Within r2SCAN, La6Mg23Ir in Fm-3m, no. 225 is found to have a DOS at the Fermi level (SOC included) of 0.79 per eV per atom and a spin-orbit-corrected cohesive energy E_coh of 2.48 eV atom⁻¹.

Within r2SCAN+rVV10, K2Th2PuTe6 in C2/m is found to have a DOS at the Fermi level (SOC included) of 0.56 per eV per atom.

LiCaSn in P-6m2, no. 187 was studied in r2SCAN, where its DOS at the Fermi level (SOC included) equals 0.33 per eV per atom.

Sc6Sn5 in Ibam, no. 72 was studied in r2SCAN, where its DOS at the Fermi level (SOC included) equals 0.65 per eV per atom.

Within r2SCAN, Pd5HgSe in P4/mmm is found to have a DOS at the Fermi level (SOC included) of 0.33 per eV per atom.

Y2Co2IrB6 in Cmmm, no. 65 was studied in r2SCAN, where its DOS at the Fermi level (SOC included) equals 0.39 per eV per atom and its spin-orbit-corrected cohesive energy E_coh equals 6.15 eV atom⁻¹.

BaIrSn2 in Cmcm was studied in r2SCAN, where its DOS at the Fermi level (SOC included) equals 0.45 per eV per atom.

Within r2SCAN, MoInSn in Fddd is found to have a DOS at the Fermi level (SOC included) of 0.49 per eV per atom.